Calculated properties

formula  symmetry  experiment  method  enthalpy of formation [eV/atom]
scheelite-type RbTcO₄  I4₁/a  -  r2SCAN  -1.8
CaCdO₂  P4/mmm  -  r²SCAN0  -2.2
ZrNbB₃  Cmcm  -  r2SCAN  -1.0
ordered In₀.₅Ga₀.₅PS₄  P222  -  r²SCAN+rVV10  -0.4
Rh₃In  P6₃/mmc  -  r2SCAN  -0.2
Bi₂Ge₃Te₆  R3m  Bi2Ge3Te6 (R-3m): formation enthalpy = -234 kJ/mol  r²SCAN+rVV10  -0.1
Ti3Ru  Fm-3m  -  r2SCAN  -0.4
Sc₇Ge₂Te₂  Imm2  -  r²SCAN+rVV10  -0.9